Computed values

Task: estimate the LDA result for a (100)-oriented surface of platinum nickel aluminum arsenide PtNiAlAs [#31] (7.4 Å thick layer) (remark: doubtful: it includes the strain energy of another functional's geometry).
Answer: surface energy per unit area 1.50 J/m2

Task: estimate the PET-OMAD-S (machine-learned potential) result for a (112̄0)-oriented surface of AgSbTe₂ (silver antimony telluride) [#166] (4.3 Å thick layer).
Answer: surface energy per unit area 0.28 J/m2

Task: estimate the PBE result for a (101)-oriented surface of zirconium gold phosphide Zr₄AuP [#124] (6.2 Å thick layer) (remark: doubtful: it includes the strain energy of another functional's geometry).
Answer: surface energy per unit area 1.70 J/m2

Q: What does PET-OMAD-S (machine-learned potential) give for a WC-type vanadium mononitride(112̄0) slab [#187] (5.5 Å thick layer)?
A: The surface energy per unit area is 3.37 J/m2.

Q: What does PBE give for a (010)-oriented surface of yttrium vanadium silicide YVSi₂ [#26] (16.1 Å thick layer)?
A: The surface energy per unit area is 1.37 J/m2.

Task: estimate the PET-OMat-S (machine-learned potential) result for a (0001)-oriented surface of platinum bismuth antimonide Pt₂Bi₃Sb [#148] (7.9 Å thick layer).
Answer: surface energy per unit area 0.36 J/m2

Q: What does PW91 give for a Si₂CGe(112̄0) slab [#156] (10.4 Å thick layer) (remark: doubtful: it includes the strain energy of another functional's geometry)?
A: The surface energy per unit area is 0.11 J/m2.

Q: What does LDA give for a Pb₅Se₄Te(112̄0) slab [#166] (6.5 Å thick layer) (remark: doubtful: it includes the strain energy of another functional's geometry)?
A: The surface energy per unit area is 0.65 J/m2.

Q: What does EAM (force field) give for the (10-10) surface of C14 TaCo2 [P63/mmc] (8.3 Å film)?
A: The surface energy per unit area is 2.35 J/m2.

Q: What does r2SCAN give for the (111) surface of Rb2OsBr6 [Fm-3m] (11.9 Å film) (remark: doubtful: it includes the strain energy of another functional's geometry)?
A: The surface energy per unit area is 0.08 J/m2.

Q: What does PBEsol give for a (112̄0)-oriented surface of α-alane (AlH₃) (8.8 Å thick layer)?
A: The surface energy per unit area is 0.71 J/m2.

Q: What does PBEsol give for a (110)-oriented surface of titanium tin sulfide TiSnS₄ [#74] (7.6 Å thick layer)?
A: The surface energy per unit area is 0.37 J/m2.

Q: What does PBE give for the (11-20) surface of ZnSiN2 [P3m1] (7.7 Å film)?
A: The surface energy per unit area is 0.94 J/m2.

Q: What does PBEsol give for the (001) surface of Cr3S4 [C2/m] (15.5 Å film) (remark: not the ground state)?
A: The surface energy per unit area is 1.54 J/m2.

Task: estimate the PBEsol+U result for a (010)-oriented surface of cesium gold copper oxide Cs₂AuCuO₂ [#12] (11.6 Å thick layer) (remark: doubtful: it includes the strain energy of another functional's geometry).
Answer: surface energy per unit area 0.29 J/m2

Task: estimate the MACE-MPA-0+D3(BJ) (machine-learned potential) result for a (112̄0)-oriented surface of Gd₂O₂Se (gadolinium oxyselenide) [#164] (3.9 Å thick layer).
Answer: surface energy per unit area 1.33 J/m2

Task: estimate the Buckingham (force field) result for a (001)-oriented surface of TiO₂ (titania) [#62] (18.1 Å thick layer).
Answer: surface energy per unit area 0.74 J/m2
Measurements on TiO2 (rutile, P42/mnm) find a mean surface energy of 2.2 J/m² (calorimetry).

Task: estimate the WC result for a hcp aluminum(101̄0) slab [#194] (14.8 Å thick layer) (remark: doubtful: it includes the strain energy of another functional's geometry).
Answer: surface energy per unit area 0.93 J/m2
In experiments on Al (Fm-3m), the mean surface energy is 1.1 J/m² (300 K, approximate).

Task: estimate the PET-MAD-S 1.6 (machine-learned potential) result for a (112̄0)-oriented surface of aluminum gallium arsenide AlGaAs₂ [#156] (8.0 Å thick layer).
Answer: surface energy per unit area 0.69 J/m2

Task: estimate the PBEsol result for a (100)-oriented surface of manganese cobalt silicide MnCoSi [#62] (5.6 Å thick layer).
Answer: surface energy per unit area 2.54 J/m2

Task: estimate the MACE-MPA-0 (machine-learned potential) result for a (010)-oriented surface of beryllium zinc oxide Be₃ZnO₄ [#38] (10.2 Å thick layer).
Answer: surface energy per unit area 3.07 J/m2

Q: What does PBE give for a (010)-oriented surface of In₄Sn intermetallic [#12] (5.3 Å thick layer)?
A: The surface energy per unit area is 0.37 J/m2.

Task: estimate the PBEsol result for a (100)-oriented surface of tantalum molybdenum nitride TaMoN [#129] (6.1 Å thick layer).
Answer: surface energy per unit area 3.41 J/m2

Q: What does revPBE give for a fcc platinum(001) slab (5.9 Å thick layer) (remark: doubtful: it includes the strain energy of another functional's geometry)?
A: The surface energy per unit area is 1.65 J/m2.
As measured, Pt (Fm-3m) has a mean surface energy of 2.28 J/m² (polycrystal).

Q: What does MACE-MPA-0 (machine-learned potential) give for a wurtzite beryllia(101̄0) slab [#186] (14.0 Å thick layer)?
A: The surface energy per unit area is 1.41 J/m2.

Task: estimate the MACE-MPA-0 (machine-learned potential) result for the (010) surface of monoclinic HfO2 [P21/c] (7.8 Å film).
Answer: surface energy per unit area 2.41 J/m2

Task: estimate the PBEsol+D3(BJ) result for a fcc gold(111) slab (16.5 Å thick layer) (remark: doubtful: it includes the strain energy of another functional's geometry).
Answer: surface energy per unit area 1.76 J/m2
Experimentally, Au (Fm-3m) has a mean surface energy of 1.39 J/m² (polycrystal).

Q: What does LDA give for a rock salt magnesium selenide(001) slab [#225] (8.2 Å thick layer)?
A: The surface energy per unit area is 0.49 J/m2.

Q: What does SevenNet-l3i5 (machine-learned potential) give for the (001) surface of β-TaNO [P21/c] (5.2 Å film)?
A: The surface energy per unit area is 1.18 J/m2.

Q: What does PBE give for a (112̄0)-oriented surface of ZnSiP₂ (zinc silicon phosphide) [#160] (7.6 Å thick layer) (remark: doubtful: it includes the strain energy of another functional's geometry)?
A: The surface energy per unit area is 0.52 J/m2.

Q: What does PBEsol give for a GaAlNAs(112̄0) slab [#156] (3.5 Å thick layer)?
A: The surface energy per unit area is 0.20 J/m2.

Task: estimate the MACE-MPA-0 (machine-learned potential) result for a TiMo₃CN(010) slab [#44] (6.4 Å thick layer).
Answer: surface energy per unit area 2.05 J/m2